Calculated properties

Compound & Method & Remark & Formation energy of substitutional Sc on the Ir site (referenced to the elemental solids) [eV] \\
\hline
Sc in place of one Ir atom 4.6 Å below the stepped Ir(211) surface & BEEF-vdW on rescaled rev-vdW-DF2 geometries & the same calculation in rev-vdW-DF2 missed its lab check on pure metals & -1.93 \\